First-principles data

β-N₄Si₃ [P6₃/m], As_Si defect, net charge +1 e by HSE06 -> As self-force constant along the softest principal axis 38.7 eV/Å², As self-force constant in the principal direction of intermediate stiffness 42.4 eV/Å², largest eigenvalue of the on-site force-constant matrix of As 45.7 eV/Å²
zincblende BP [F-43m], As_P defect, charge state q = 0 by PBEsol -> isotropic on-site force constant of As 21.7 eV/Å²
wurtzite OZn [P6₃mc], As_O defect, net charge -1 e by PBEsol -> As self-force constant along the softest principal axis 14.4 eV/Å², As self-force constant in the principal direction of intermediate stiffness 14.4 eV/Å², largest eigenvalue of the on-site force-constant matrix of As 14.6 eV/Å²
c-Si, Asᵢ defect, net charge +1 e by PBEsol (remark: from a small supercell, whose images affect the defect strongly) -> As self-force constant along the softest principal axis 5.0 eV/Å², As self-force constant in the principal direction of intermediate stiffness 8.7 eV/Å², largest eigenvalue of the on-site force-constant matrix of As 13.1 eV/Å²
sapphire (Al₂O₃), As_Al defect, q = -2, As displaced from the lattice site after relaxation by PBEsol -> As self-force constant along the softest principal axis 14.2 eV/Å², As self-force constant in the principal direction of intermediate stiffness 20.3 eV/Å², largest eigenvalue of the on-site force-constant matrix of As 20.3 eV/Å²
alpha-Ge, As_Ge defect, net charge +1 e by r²SCAN -> isotropic on-site force constant of As 10.5 eV/Å²
zinc-blende InP [F-43m], As on In's site, neutral by HSE06 (remark: from a small supercell, whose images affect the defect strongly) -> isotropic on-site force constant of As 7.8 eV/Å²
wurtzite AlN [P63mc], As on Al's site, charge +2 by r²SCAN -> As self-force constant along the softest principal axis 34.1 eV/Å², As self-force constant in the principal direction of intermediate stiffness 36.3 eV/Å², largest eigenvalue of the on-site force-constant matrix of As 36.3 eV/Å²
BN [F-43m], As_B defect, net charge +2 e by PBEsol (remark: from a small supercell, whose images affect the defect strongly) -> isotropic on-site force constant of As 51.2 eV/Å²
bixbyite In2O3 [Ia-3], As on In's site, S6-symmetric In site, charge +2 by PBEsol -> As self-force constant along the softest principal axis 21.7 eV/Å², As self-force constant in the principal direction of intermediate stiffness 26.6 eV/Å², largest eigenvalue of the on-site force-constant matrix of As 26.6 eV/Å²